Calculated properties

Formula & Space group & System & Method & Remark & Result \\
\hline
BaSr$_{2}$Cu$_{4}$ & Immm, No. 71 & same cell size and shape as BaSr$_{2}$Ag$_{4}$ & LDA & - & density of states within about 0.2 eV of the Fermi level 0.523 states/eV per atom \\
Rh$_{2}$Pd$_{3}$ & R$\bar{3}$m, No. 166 & at a pressure of 2 GPa & LDA & - & density of states within about 0.2 eV of the Fermi level 1.726 states/eV per atom \\
LaIr$_{2}$SnSi & I4mm, No. 107 & - & AM05 & - & density of states within about 0.2 eV of the Fermi level 0.359 states/eV per atom \\
PdPbI$_{6}$ & R$\bar{3}$m, No. 166 & (0001) biaxial strain, ε = -0.75% & GGA-PBEsol & doubtful: the average over energy may be far from the value at the Fermi level itself, and can even change the other way & density of states within about 0.2 eV of the Fermi level 0.421 states/eV per atom \\
Ba$_{2}$TaO$_{4}$ & I4/mmm, No. 139 & +1.6% uniaxial deformation along [001], cell otherwise fixed & GGA-PBEsol & - & density of states within about 0.2 eV of the Fermi level 0.317 states/eV per atom; energy relative to the unstrained cell 2.577 meV/atom; uniaxial stress, positive in tension 3.032 GPa \\
InAlPAs & I41md & - & LDA & - & density of states within about 0.2 eV of the Fermi level 0.399 states/eV per atom \\
MnCo$_{7}$ & P$\bar{6}$m2, No. 187 & - & GGA-PBEsol & doubtful & density of states within about 0.2 eV of the Fermi level 0.936 states/eV per atom; spin polarisation near the Fermi level -35.56 %; shear modulus (Hill average) 128.9 GPa; Young's modulus (Hill average) 325.1 GPa; elastic constant C11 409.1 GPa; elastic constant C12 158.0 GPa \\
AlCo & Pnma & - & HSE & - & density of states within about 0.2 eV of the Fermi level 0.438 states/eV per atom \\
Ir$_{2}$Pt$_{3}$Ni$_{2}$ & R3m, No. 160 & same cell size and shape as Co$_{2}$Pt$_{3}$Ni$_{2}$ & GGA-PBEsol & - & density of states within about 0.2 eV of the Fermi level 1.375 states/eV per atom; spin polarisation near the Fermi level -13.77 %; largest spin moment on one atom 0.405 μB \\
NbMo3 & Immm & - & BEEF-vdW & - & density of states within about 0.2 eV of the Fermi level 0.513 states/eV per atom \\
Co$_{4}$Ga$_{3}$Ge & R3, No. 146 & - & r²SCAN & - & density of states within about 0.2 eV of the Fermi level 0.689 states/eV per atom; spin polarisation near the Fermi level -65.52 %; largest spin moment on one atom 0.986 μB \\
ZrPt$_{2}$Si$_{2}$ & I4/mmm, No. 139 & same cell size and shape as ZrNi$_{2}$Si$_{2}$ & GGA-PBEsol & - & density of states within about 0.2 eV of the Fermi level 0.532 states/eV per atom; elastic constant C11 194.7 GPa; elastic constant C12 580.6 GPa; elastic constant C13 359.2 GPa; elastic constant C33 606.3 GPa; elastic constant C44 98.92 GPa \\
OsRhPtNi & Pmmm & +2.4% biaxial strain in the (010) plane & MVS & - & density of states within about 0.2 eV of the Fermi level 1.501 states/eV per atom; mean Fermi velocity 2.955 10⁵ m/s \\
MoMn$_{3}$B$_{4}$ & Pm, No. 6 & - & MGGAC & - & density of states within about 0.2 eV of the Fermi level 0.250 states/eV per atom; spin polarisation near the Fermi level 11.06 %; largest spin moment on one atom 2.808 μB \\
V$_{3}$InN & Pm$\bar{3}$m, No. 221 & - & LDA & - & density of states within about 0.2 eV of the Fermi level 1.525 states/eV per atom \\
ordered Mg$_{0.5}$Zn$_{0.5}$Pt$_{3}$ & Fm$\bar{3}$m, No. 225 & (111) biaxial strain, ε = -0.8% & HSE & - & density of states within about 0.2 eV of the Fermi level 0.711 states/eV per atom; energy relative to the unstrained cell 2.389 meV/atom; mean in-plane stress, positive in tension -3.385 GPa \\
FeB-type TiSi & Pnma & - & SCAN & - & density of states within about 0.2 eV of the Fermi level 0.277 states/eV per atom \\
Hg$_{2}$PoTe & P4/mmm, No. 123 & +3% uniaxial deformation along [110], cell otherwise fixed & MS-B86bl & - & density of states within about 0.2 eV of the Fermi level 0.596 states/eV per atom; mean Fermi velocity 8.070 10⁵ m/s; uniaxial stress, positive in tension 2.251 GPa \\
YCuAl$_{4}$Ge$_{2}$ & R$\bar{3}$m, No. 166 & - & HSE & - & density of states within about 0.2 eV of the Fermi level 0.141 states/eV per atom \\
U3Fe2NiAl3 & P-62m & - & LDA & - & density of states within about 0.2 eV of the Fermi level 1.764 states/eV per atom; spin polarisation near the Fermi level 45.21 %; largest spin moment on one atom 0.996 μB \\
Pt$_{2}$Ge$_{3}$ & P$\bar{3}$m1, No. 164 & - & vdW-DF3-opt1 & - & density of states within about 0.2 eV of the Fermi level 0.472 states/eV per atom \\
gamma′-TiCo$_{3}$ & - & (110)-plane biaxial strain: +3%, cell clamped out of plane & r²SCAN & doubtful & density of states within about 0.2 eV of the Fermi level 0.835 states/eV per atom; mean Fermi velocity 2.668 10⁵ m/s; spin polarisation near the Fermi level -92.72 %; largest spin moment on one atom 1.377 μB; energy relative to the unstrained cell 26.33 meV/atom; mean in-plane stress, positive in tension 11.86 GPa \\
HfAu$_{4}$Ag & C2/m, No. 12 & - & GGA-PBEsol & - & density of states within about 0.2 eV of the Fermi level 0.428 states/eV per atom \\
Ti$_{4}$GaSn & P$\bar{6}$m2, No. 187 & - & LDA & - & density of states within about 0.2 eV of the Fermi level 0.987 states/eV per atom \\
Mg5Y & Cmmm & - & r²SCAN & - & density of states within about 0.2 eV of the Fermi level 0.547 states/eV per atom \\
Sc$_{2}$CrAg & P4/mmm, No. 123 & - & vdW-DF-cx & - & density of states within about 0.2 eV of the Fermi level 0.897 states/eV per atom; mean Fermi velocity 2.829 10⁵ m/s; spin polarisation near the Fermi level -43.77 %; largest spin moment on one atom 2.251 μB \\
WTaSe$_{4}$ & Cmm2, No. 35 & - & MN12-L & - & density of states within about 0.2 eV of the Fermi level 0.452 states/eV per atom \\
Fe2NiPt & P4/mmm & - & r2SCAN+SOC & - & density of states within about 0.2 eV of the Fermi level 0.573 states/eV per atom; largest spin moment on one atom 3.022 μB; largest orbital moment on one atom, in size 0.069 μB \\
Y$_{2}$NiZn & P2$_{1}$/m, No. 11 & - & r²SCAN & - & density of states within about 0.2 eV of the Fermi level 0.833 states/eV per atom \\
WC-type niobium nitride & - & [1$\bar{1}$00]–[0001] shear strain: +0.75% & HSE & - & density of states within about 0.2 eV of the Fermi level 0.027 states/eV per atom; energy relative to the unstrained cell 0.468 meV/atom; shear stress 1.863 GPa \\
NbNi$_{2}$ & Immm, No. 71 & [001]–[100] shear strain: +2.4% & SOGGA & - & density of states within about 0.2 eV of the Fermi level 0.722 states/eV per atom; mean Fermi velocity 3.979 10⁵ m/s; energy relative to the unstrained cell 1.210 meV/atom; shear stress 1.242 GPa \\
BiGaTe$_{3}$ & R3m, No. 160 & - & HSE & - & density of states within about 0.2 eV of the Fermi level 0.551 states/eV per atom \\